Simulation summary

r2SCAN+rVV10 predicts that CsBeVO4 (P-3m1) has a bulk modulus of 50 GPa.
r2SCAN+rVV10 gives TlScS2 (P63/mmc) a bulk modulus of 59 GPa.
r²SCAN gives FeB-type zirconium monogermanide a bulk modulus of 132 GPa.
r²SCAN gives Fe23B3C3 (R3m) a bulk modulus of 183 GPa.